{"formula": "ReSSe", "sg": "P-6m2", "xc": "optB88-vdW", "remark": "doubtful: it includes the strain energy of another functional's geometry", "formation energy per atom [eV/atom]": -0.22}